Simulation summary

tetragonal CoNi5 [P4/mmm, no. 123]
functional: PBEsol+DMFT
largest lasting moment of a d shell in the paramagnet: 1.169 μB
largest instantaneous moment of a d shell: 1.731 μB
mass enhancement of the quasiparticles: 2.404